DFT results

r2SCAN predicts that Y4ZrAl5 (space group P4/mmm) has an Y 4d contribution to N(EF) in states per eV per Y atom of 0.37, a Zr 4d contribution to N(EF) in states per eV per Zr atom of 1.04 and an Al 3p contribution to N(EF) in states per eV per Al atom of 0.14. r2SCAN+U predicts that Rb7EuFe6O2(PO4)8 (space group P-1, triclinic) has an average Bader charge of Rb of 0.90 e, an average Bader charge of Eu of 2.23 e, an average Bader charge of Fe of 1.98 e, an average Bader charge of P of 3.87 e and an average Bader charge of O of -1.51 e. r2SCAN+rVV10 predicts that C12H12Cl2N2O3 (space group P-1) has an average Bader charge of C of 0.35 e, an average Bader charge of H of 0.11 e, an average Bader charge of O of -1.18 e, an average Bader charge of N of -0.70 e and an average Bader charge of Cl of -0.27 e. r2SCAN gives Ag5PdSe5 (space group C2/m, monoclinic) an Ag 4d PDOS per atom integrated over occupied states of 9.8, an EF-referenced center of mass of the occupied Ag 4d partial DOS of -4.19 eV, a Pd 4d PDOS per atom integrated over occupied states of 8.9, an EF-referenced center of mass of the occupied Pd 4d partial DOS of -3.31 eV, a Se 4p PDOS per atom integrated over occupied states of 4.6 and an EF-referenced center of mass of the occupied Se 4p partial DOS of -3.30 eV. r2SCAN gives AuZn3 (space group Pmmn) a DOS at EF of 0.21 per eV per atom. r2SCAN+U gives NaNiIrO4 (space group Imma, orthorhombic) a Ni quadrupolar coupling constant CQ (absolute value) of 11.2 MHz and a highest NQR transition frequency for Ni of 5.85 MHz. r2SCAN gives Sr2AlUS6 (space group P21/c, monoclinic) an electron density-of-states effective mass of 3.0 m_e, an electron effective density of states (Nc) at 300 K of 1.3e+20 cm⁻³, an energy separation to the next conduction band of the same spin of 0.08 eV, a valence-band density-of-states effective mass of 23 m_e, a 300 K effective density of valence-band states NV of 2.8e+21 cm⁻³ and a VB1–VB2 splitting in the spin channel of the VBM of 0.34 eV. r2SCAN+rVV10 shifted to the HSE06 gap gives Cs4RbBr5 (space group I4/mmm, tetragonal) a zero-frequency electronic refractive index of 1.62, an ε_inf of 2.61, a real refractive index (589 nm) of 1.64, a long-wavelength refractive-index anisotropy of 0.000, a birefringence Δn at 589 nm of 0.000 and an Abbe's number of 38.